First-principles data

According to r²SCAN + spin-orbit coupling, p-type carriers in LaInTeO$_{6}$ (space group P$\bar{3}$1c) (remark: The holes are so heavy that they may hop rather than move in bands, which the calculation assumes) has a thermopower S with 1e+18 carriers/cm³ at 300 K of 775 uV/K, a thermopower S with 1e+19 carriers/cm³ at 300 K of 576 uV/K, a thermopower S with 1e+20 carriers/cm³ at 300 K of 378 uV/K and a thermopower S with 1e+21 carriers/cm³ at 300 K of 183 uV/K.

At the HSE06 + spin-orbit coupling level, p-type carriers in molybdic anhydride (MoO$_{3}$) (space group Cmcm) shows a thermopower S with 1e+18 carriers/cm³ at 300 K of 722 uV/K, a thermopower S with 1e+19 carriers/cm³ at 300 K of 524 uV/K, a thermopower S with 1e+20 carriers/cm³ at 300 K of 325 uV/K and a thermopower S with 1e+21 carriers/cm³ at 300 K of 131 uV/K.

At the r²SCAN + spin-orbit coupling level, electron carriers in cubic trihafnium tetranitride (space group I$\bar{4}$3d) shows a thermopower S with 1e+18 carriers/cm³ at 300 K of -439 uV/K, a thermopower S with 1e+19 carriers/cm³ at 300 K of -245 uV/K, a thermopower S with 1e+20 carriers/cm³ at 300 K of -86 uV/K and a thermopower S with 1e+21 carriers/cm³ at 300 K of -22 uV/K.

According to r²SCAN + spin-orbit coupling, holes in GeO (space group Pbcm) has a thermopower S with 1e+18 carriers/cm³ at 300 K of 622 uV/K, a thermopower S with 1e+19 carriers/cm³ at 300 K of 424 uV/K, a thermopower S with 1e+20 carriers/cm³ at 300 K of 229 uV/K and a thermopower S with 1e+21 carriers/cm³ at 300 K of 66 uV/K.

At the r²SCAN + spin-orbit coupling level, electrons in SrB4O7 (space group Pmn21) shows a thermopower S with 1e+18 carriers/cm³ at 300 K of -532 uV/K, a thermopower S with 1e+19 carriers/cm³ at 300 K of -336 uV/K, a thermopower S with 1e+20 carriers/cm³ at 300 K of -160 uV/K and a thermopower S with 1e+21 carriers/cm³ at 300 K of -46 uV/K.

At the r²SCAN + spin-orbit coupling level, electron carriers in kappa-gallium sesquioxide (space group Pna2$_{1}$) shows a thermopower S with 1e+18 carriers/cm³ at 300 K of -320 uV/K, a thermopower S with 1e+19 carriers/cm³ at 300 K of -141 uV/K and a thermopower S with 1e+20 carriers/cm³ at 300 K of -38 uV/K.

At the r²SCAN + spin-orbit coupling level, electrons in Bi2OSe2 (space group Cmc21) (remark: The undoped crystal's own electrons and holes change the coefficient by 10 μV/K or more up to 10¹⁸ per cm³ at 900 K, and the second set's often at heavier doping and lower temperature too. Those values hang on the gap, and on giving electrons and holes the same relaxation time. r2SCAN usually makes a gap too narrow. HSE06 gives these bands a gap of 0.79 eV) shows a thermopower S with 1e+18 carriers/cm³ at 300 K of -313 uV/K, a thermopower S with 1e+19 carriers/cm³ at 300 K of -138 uV/K and a thermopower S with 1e+20 carriers/cm³ at 300 K of -42 uV/K.

At the r²SCAN + spin-orbit coupling level, electron carriers in ordered Hg$_{0.5}$Cd$_{0.5}$Se$_{0.5}$S$_{0.5}$ (space group R3m) (remark: The undoped crystal's own electrons and holes change the coefficient by 10 μV/K or more up to 10¹⁸ per cm³ at 600 K and up to 10¹⁹ at 900 K, and the second set's often at heavier doping and lower temperature too. Those values hang on the gap, and on giving electrons and holes the same relaxation time. r2SCAN usually makes a gap too narrow. HSE06 gives these bands a gap of 0.58 eV) shows a thermopower S with 1e+18 carriers/cm³ at 300 K of -117 uV/K and a thermopower S with 1e+19 carriers/cm³ at 300 K of -44 uV/K.

According to HSE06 + spin-orbit coupling, p-type carriers in MgSb$_{4}$Se$_{7}$ (space group C2/m) has a thermopower S with 1e+18 carriers/cm³ at 300 K of 401 uV/K, a thermopower S with 1e+19 carriers/cm³ at 300 K of 245 uV/K, a thermopower S with 1e+20 carriers/cm³ at 300 K of 166 uV/K and a thermopower S with 1e+21 carriers/cm³ at 300 K of 60 uV/K.

At the r²SCAN + spin-orbit coupling level, p-type carriers in Al$_{11}$O$_{15}$N (space group P1) shows a thermopower S with 1e+18 carriers/cm³ at 300 K of 715 uV/K, a thermopower S with 1e+19 carriers/cm³ at 300 K of 517 uV/K, a thermopower S with 1e+20 carriers/cm³ at 300 K of 319 uV/K and a thermopower S with 1e+21 carriers/cm³ at 300 K of 128 uV/K.

According to r²SCAN + spin-orbit coupling, electrons in Ba2TiO4 (space group I4/mmm) has a thermopower S with 1e+18 carriers/cm³ at 300 K of -546 uV/K, a thermopower S with 1e+19 carriers/cm³ at 300 K of -348 uV/K, a thermopower S with 1e+20 carriers/cm³ at 300 K of -152 uV/K and a thermopower S with 1e+21 carriers/cm³ at 300 K of -22 uV/K.

At the HSE06 + spin-orbit coupling level, p-type carriers in magnesium chromate(VI) (MgCrO$_{4}$) (space group C2/m) (remark: The holes are so heavy that they may hop rather than move in bands, which the calculation assumes) shows a thermopower S with 1e+18 carriers/cm³ at 300 K of 763 uV/K, a thermopower S with 1e+19 carriers/cm³ at 300 K of 565 uV/K, a thermopower S with 1e+20 carriers/cm³ at 300 K of 366 uV/K and a thermopower S with 1e+21 carriers/cm³ at 300 K of 166 uV/K.

At the HSE06 + spin-orbit coupling level, p-type carriers in cubic perovskite strontium hafnium oxide shows a thermopower S with 1e+18 carriers/cm³ at 300 K of 727 uV/K, a thermopower S with 1e+19 carriers/cm³ at 300 K of 529 uV/K, a thermopower S with 1e+20 carriers/cm³ at 300 K of 333 uV/K and a thermopower S with 1e+21 carriers/cm³ at 300 K of 151 uV/K.

At the r²SCAN + spin-orbit coupling level, electron carriers in HgAs$_{2}$O$_{6}$ (space group P$\bar{3}$1m) shows a thermopower S with 1e+18 carriers/cm³ at 300 K of -304 uV/K, a thermopower S with 1e+19 carriers/cm³ at 300 K of -129 uV/K and a thermopower S with 1e+20 carriers/cm³ at 300 K of -34 uV/K.

According to HSE06 + spin-orbit coupling, p-type carriers in tetragonal barium tin tetrafluoride has a thermopower S with 1e+18 carriers/cm³ at 300 K of 732 uV/K, a thermopower S with 1e+19 carriers/cm³ at 300 K of 533 uV/K, a thermopower S with 1e+20 carriers/cm³ at 300 K of 335 uV/K and a thermopower S with 1e+21 carriers/cm³ at 300 K of 144 uV/K.

At the r²SCAN + spin-orbit coupling level, electron carriers in AgIr(SO$_{4}$)$_{2}$ (space group C2/m) shows a thermopower S with 1e+18 carriers/cm³ at 300 K of -737 uV/K, a thermopower S with 1e+19 carriers/cm³ at 300 K of -538 uV/K, a thermopower S with 1e+20 carriers/cm³ at 300 K of -340 uV/K and a thermopower S with 1e+21 carriers/cm³ at 300 K of -143 uV/K.

At the HSE06 + spin-orbit coupling level, p-type carriers in C$_{4}$H$_{6}$ClLiO$_{6}$ (space group P$\bar{1}$) (remark: The holes are so heavy that they may hop rather than move in bands, which the calculation assumes) shows a thermopower S with 1e+18 carriers/cm³ at 300 K of 809 uV/K, a thermopower S with 1e+19 carriers/cm³ at 300 K of 611 uV/K, a thermopower S with 1e+20 carriers/cm³ at 300 K of 412 uV/K and a thermopower S with 1e+21 carriers/cm³ at 300 K of 213 uV/K.

At the r²SCAN + spin-orbit coupling level, holes in BaMgO2 (space group P3121) (remark: The holes are so heavy that they may hop rather than move in bands, which the calculation assumes) shows a thermopower S with 1e+18 carriers/cm³ at 300 K of 779 uV/K, a thermopower S with 1e+19 carriers/cm³ at 300 K of 580 uV/K, a thermopower S with 1e+20 carriers/cm³ at 300 K of 382 uV/K and a thermopower S with 1e+21 carriers/cm³ at 300 K of 185 uV/K.

According to HSE06 + spin-orbit coupling, holes in KBrF4 (space group I4/mcm) (remark: The holes are so heavy that they may hop rather than move in bands, which the calculation assumes) has a thermopower S with 1e+18 carriers/cm³ at 300 K of 850 uV/K, a thermopower S with 1e+19 carriers/cm³ at 300 K of 651 uV/K, a thermopower S with 1e+20 carriers/cm³ at 300 K of 453 uV/K and a thermopower S with 1e+21 carriers/cm³ at 300 K of 251 uV/K.

At the HSE06 + spin-orbit coupling level, electron carriers in fluorite-type uranium dinitride shows a thermopower S with 1e+18 carriers/cm³ at 300 K of -663 uV/K, a thermopower S with 1e+19 carriers/cm³ at 300 K of -465 uV/K, a thermopower S with 1e+20 carriers/cm³ at 300 K of -271 uV/K and a thermopower S with 1e+21 carriers/cm³ at 300 K of -108 uV/K.

According to r²SCAN + spin-orbit coupling, electrons in Ba3Ag2Te4 (space group C2/m) has a thermopower S with 1e+18 carriers/cm³ at 300 K of -454 uV/K, a thermopower S with 1e+19 carriers/cm³ at 300 K of -262 uV/K, a thermopower S with 1e+20 carriers/cm³ at 300 K of -107 uV/K and a thermopower S with 1e+21 carriers/cm³ at 300 K of -25 uV/K.

At the HSE06 + spin-orbit coupling level, p-type carriers in cadmium diphosphide (CdP$_{2}$) (space group I4$_{1}$22) shows a thermopower S with 1e+18 carriers/cm³ at 300 K of 484 uV/K, a thermopower S with 1e+19 carriers/cm³ at 300 K of 289 uV/K, a thermopower S with 1e+20 carriers/cm³ at 300 K of 120 uV/K and a thermopower S with 1e+21 carriers/cm³ at 300 K of 28 uV/K.

According to r²SCAN + spin-orbit coupling, electrons in CaBiGaB2O7 (space group Cmm2) has a thermopower S with 1e+18 carriers/cm³ at 300 K of -576 uV/K, a thermopower S with 1e+19 carriers/cm³ at 300 K of -380 uV/K, a thermopower S with 1e+20 carriers/cm³ at 300 K of -201 uV/K and a thermopower S with 1e+21 carriers/cm³ at 300 K of -84 uV/K.

At the r²SCAN + spin-orbit coupling level, electron carriers in LaV$_{3}$O$_{9}$ (space group C222$_{1}$) (remark: The electrons are so heavy that they may hop rather than move in bands, which the calculation assumes) shows a thermopower S with 1e+18 carriers/cm³ at 300 K of -666 uV/K, a thermopower S with 1e+19 carriers/cm³ at 300 K of -468 uV/K, a thermopower S with 1e+20 carriers/cm³ at 300 K of -273 uV/K and a thermopower S with 1e+21 carriers/cm³ at 300 K of -98 uV/K.